Computed values

PBEsol run on IrPtSi2 (010) surface (P21/m, #11), slab thickness = 7.1 Å finished: surface formation energy = 2.17 J m⁻²
PBEsol run on ScCu3In2O6 (010) surface (C2/m, #12), slab thickness = 4.9 Å finished: surface formation energy = 1.02 J m⁻²